Simulation summary

## Si vacancy close to the Si(001)/SiO$_{2}$ interface in model no. 3, 0.5 Å into the Si from interface 1, at a site bonded to 4 Si
TASK results
remark: one site in one model; shallow levels aren't counted; includes a wider rearrangement of the stack
stable charge across the gap of Si: 0.00 e